First-principles data

Q: What does r²SCAN give for Co23Zr6 (No. 225)?
A: The magnetic moment is 1.15 μB/atom.

Task: estimate the r2SCAN+U result for FeSbO4 (No. 65).
Answer: largest atomic moment 4.03 μB, magnetisation 0.00 T and lead of parallel spins over the best other order -30 meV per magnetic atom

Task: estimate the r²SCAN result for SnBeCu2Te4 (No. 121).
Answer: density 5.87 g/cm³, energy above competing phases 23 meV/atom and cohesive energy 3.22 eV/atom

Task: estimate the r²SCAN result for Sr2Ba2As2O (No. 139).
Answer: shear modulus 31 GPa and Young's modulus 76 GPa